We ran HSE06 on r²SCAN geometries on an In atom (bonded to 5 O; 2.80 Å from the defect) at interstitial H (charge +1; as a hydroxyl; nearest metals Ga at 2.6 Å, In at 2.8 Å, Ga at 2.9 Å, Zn at 3.0 Å and Zn at 3.4 Å) in amorphous InGaZnO4 of low density (4.75 g/cm³) (remark: such values missed their lab check, which had only other elements; a learned potential made the glass) and found that its C_Q(¹¹⁵In) is 203 MHz.